First-principles data

1. hexagonal tungsten silicide: DFT-HSE06 calculated Eg 0.42 eV; vs experiment: WSi2 (hexagonal, P6222): band gap 0.4 eV (film, thermal gap from intrinsic region above 800 K, metastable phase, sheet resistivity vs temperature)
2. ordered CaGe0.5Si0.5N2 (space group I-4): r²SCAN+rVV10 mean atomic volume 12.4 Å³/atom